DFT results

| Formula | Symmetry | System | Theory | Remark | Energy of formation [eV] |
|---|---|---|---|---|---|
| tetragonal CaPb4S5 | I4/m | neutral Ca_Pb, 40-atom supercell, referenced to the pure elements | vdW-DF3-opt1 | doubtful: it includes the strain energy of another functional's geometry | -3.3 |
| monoclinic Cd3ZnSe3Te | Pm | neutral v_Se (site 1 of 3), 32-atom supercell, referenced to the pure elements | PBEsol | - | 2.8 |
| tetragonal Ti2WCu | P4/mmm | neutral v_Cu, 32-atom supercell, referenced to the pure elements | r2SCAN+D3(BJ)-ATM | - | 1.6 |
| orthorhombic Zn7S5Se2 | Imm2 | neutral v_S (site 3 of 3), 28-atom supercell, referenced to the pure elements | PET-OMat-S (machine-learned potential) | - | 3.5 |
| FeCo2S4 | I41/amd | neutral Fe-on-Co antisite, 28-atom cell, from the pure elements | LDA | doubtful: it includes the strain energy of another functional's geometry | 0.1 |
| cubic Ta3Fe | Pm-3n | neutral Ta_Fe, Fe-rich case, periodic cell with 32 atoms | LDA | doubtful: it includes the strain energy of another functional's geometry | 0.8 |
| SrPbSe2 | R-3m | neutral O interstitial, 28-atom cell, from the pure elements | PBEsol | - | -1.1 |
| tetragonal YRuSi | P4/nmm | neutral v_Si, 24-atom supercell, referenced to the pure elements | vdW-DF-cx | doubtful: it includes the strain energy of another functional's geometry | 4.5 |
| Ga4N2PSb | Pmm2 | neutral Ga-on-P antisite, 32-atom cell, from the pure elements | HSE06 | doubtful: it includes the strain energy of another functional's geometry | 1.7 |
| monoclinic Ga3AlN3P | Pm | neutral v_Ga (site 1 of 3), 32-atom supercell, referenced to the pure elements | PBEsol | - | 3.7 |
| HfZr3CN3 | P4mm | neutral Zr vacancy (next to 4 C and 2 N), 32-atom cell, from the pure elements | HSE06 | doubtful: it includes the strain energy of another functional's geometry | 5.8 |
| tetragonal Ir4Rh5 | I4/mmm | neutral O_i, Rh-rich case, periodic cell with 27 atoms | PBEsol | - | 2.8 |
| monoclinic Hf3Zr3Ti2N8 | Cm | neutral v_N (next to 2 Hf, 2 Ti and 2 Zr), 48-atom supercell, referenced to the pure elements | r2SCAN+SOC | doubtful: it includes the strain energy of another functional's geometry | 3.5 |
| hexagonal Ru5Si3 | P63/mcm | neutral Ru_Si, Si-rich case, periodic cell with 32 atoms | HSE06 | doubtful: it includes the strain energy of another functional's geometry | 4.8 |
| lacroixite (NaAlPO4F) | - | neutral Al_P, 48-atom supercell, referenced to the pure elements | r2SCAN+rVV10 | - | 4.8 |
| hexagonal CaCu2Zn3 | P6/mmm | neutral v_Cu, 36-atom supercell, referenced to the pure elements | WC | doubtful: it includes the strain energy of another functional's geometry | 1.2 |